Computed values

Formula	System	Functional	Remark	Smallest-magnitude principal value of the ²⁹Si hyperfine tensor [MHz]	Intermediate-magnitude principal value of the ²⁹Si hyperfine tensor [MHz]	²⁹Si principal hyperfine coupling constant of largest magnitude [MHz]
4H-SiC	P_C-Sc_Si pair, 4H polytype, charge +1, spin 1/2, on the quasi-cubic site of C and the quasi-cubic site of Si, about Cs symmetry, nucleus: Si with 4 C at 1.84 to 1.94 Å, 1.91 Å from the atom with the most spin	hybrid DFT (HSE06)	the isotropic part lacks core polarization	20.1	21.1	22.6